Simulation summary

Task: estimate the DFT-r2SCAN result for the (11-20) surface of Pt3Cu4Al (R3m) (5.4 Å film).
Answer: density of states within about 0.2 eV of the Fermi energy 0.666 states/eV per atom

Task: estimate the DFT-PBEsol result for a neutral H vacancy (site 1 of 5) in KMgH9C2O10 (P-1) (46-atom cell).
Answer: cell spin magnetic moment 1 μ_B and maximum atom-resolved spin moment 0.220 μ_B

Q: What does DFT-HSE06 give for the (101) surface of La3Cr2N6 (I4/mmm) (11.2 Å film) (remark: doubtful)?
A: The maximum atom-resolved spin moment is 1.759 μ_B.

Task: estimate the LC-ωPBE result for Ca3PBrCl2 (P4/mmm, No. 123).
Answer: calculated band gap 7.5 eV

Task: estimate the DFT-PBEsol result for Pb(Ga) in L12 Fe3Ga (Pm-3m, No. 221) (sublattice concentration 1/8).
Answer: ΔE_sub 2.3 eV

Task: estimate the rev-vdW-DF2 result for a (110) slab of Ba3Pd2Ge4 (~8 Å thick, indexed on the ordered crystal's axes, outermost Pd replaced by Ni).
Answer: calculated band gap 0.0 eV

Task: estimate the DFT-r2SCAN result for Cs2CaCd2S4 (C2/m, No. 12).
Answer: ΔHf -1.4 eV per atom

Q: What does DFT-r2SCAN give for Cu4Zr2TeS5 (Cm) (remark: doubtful: the gap is so narrow that the bands may be inverted)?
A: The harmonic average of the effective mass of holes over crystal directions is 0.320 m_e.

Q: What does DFT-HSE06 give for As(Se) (site 2 of 3) in ordered PtSe1.2Te0.8 (P-1, No. 2) (sublattice concentration 1/12) (remark: doubtful: it includes the strain energy of another functional's geometry)?
A: The ΔE_sub is 0.1 eV.

Task: estimate the DFT-HSE06 result for Rb substituting for Cs in Cs2MoF6 (P-3m1) (1 in 6).
Answer: cell spin magnetic moment 6 μ_B and maximum atom-resolved spin moment 1.264 μ_B

Q: What does HISS give for FeCoPtNi (100) (I-4m2, No. 119) (5.5 Å thin film)?
A: The calculated band gap is 0.0 eV.

Q: What does HSE12 give for FeCo5Pd2 (11-20) (P3m1, No. 156) (3.8 Å thin film)?
A: The calculated band gap is 0.0 eV.

Q: What does DFT-r2SCAN give for Cd2Zn3S3Se2 (Cm, No. 8)?
A: The a-axis lattice constant is 6.935 Å, the b is 4.004 Å and the lattice parameter c is 16.77 Å.

Task: estimate the DFT-PBEsol result for Hf(Ta) (next to 4 As and 2 P) in Ta3Nb3AsP5 (P1, No. 1) (sublattice concentration 1/12).
Answer: ΔE_sub -0.3 eV

Q: What does DFT-PBEsol give for V substituting for Sn in Ta2SnO6 (C2/c) (1 in 4)?
A: The cell spin magnetic moment is 3 μ_B and the maximum atom-resolved spin moment is 1.902 μ_B.

Q: What does DFT (LDA) give for ordered GeTe0.25Se0.75 (Pm-3m, No. 221)?
A: The volume is 23 Å3/atom.